Computed values

When MgScZr (#107) is calculated with MACE-MPA-0 (machine-learned potential), the bulk modulus B_0 is 60 GPa.

We ran PBEsol+D3 on GeAsSe (#52) and found that its calculated band gap is 1.49 eV.

We ran MACE-MPA-0 (machine-learned potential) on Re₃Pd₅ (#65) and found that its mean atomic volume is 15.1 Å3/atom.

When SnGe5Se5Te (P2/m) (at 3 GPa) is calculated with r2SCAN, the maximum first-shell bond length around tellurium is 2.877 Å and the relative volume change is -4.585 %.

When Mo₃VSe₃Te₅ (#156) (at 6 GPa) is calculated with PBEsol+DMFT, the maximum dynamically screened moment of a d shell in the paramagnetic state is 0.663 μ_B, the max. instantaneous d moment is 1.940 μ_B and the mass enhancement factor is 1.601.

We ran r2SCAN+D3(BJ) on thiourea (CH₄N₂S) phase VI and found that its cell length a is 7.170 Å, its b-axis lattice constant is 24.93 Å, its cell length c is 5.576 Å, its crystal density is 1.522 g cm⁻³, its mean nearest-neighbor separation is 1.141 Å and its shortest N–neighbor distance in the first coordination shell is 1.011 Å.

When GeF₄ (#217) is calculated with HSE06+D3, the threshold energy for strong absorption (10 per micrometer) is 8.634 eV, the reflectivity at 589 nm is 1.866 %, the index of refraction n for 589 nm light is 1.316, the imaginary refractive index (589 nm) is 0.000, the index of refraction n for 193 nm light is 1.385 and the imaginary refractive index (193 nm) is 0.000.

When Mo₄SeTe₇ (#156) (-3.6% biaxial strain in the (0001) plane, other dimensions held) is calculated with LDA (remark: doubtful: the gap is so narrow that the bands may be inverted), the orientationally averaged effective hole mass (harmonic average) is 0.619 mₑ.

We ran PET-OMAD-S (machine-learned potential) on ScAuHg (#123) and found that its bulk modulus B_0 is 102 GPa.

When MgRh₆Pt (#12) is calculated with r2SCAN (remark: doubtful: the average over energy may be far from the value at the Fermi level itself, and can even change the other way), the electronic density of states near the Fermi level (within about 0.2 eV) is 1.104 states/eV per atom.

When 4Hb-TaS₂ (#194) (+3% uniaxial strain along [1-100]) is calculated with r2SCAN+D3(BJ), the electronic density of states near the Fermi level (within about 0.4 eV) is 0.519 states/eV per atom, the elastic strain energy is 9.363 meV/atom and the axial stress under uniaxial loading (tensile positive) is 5.090 GPa.

When CTe₂ (#205) is calculated with r2SCAN+rVV10, the mean atomic volume is 35.3 Å3/atom.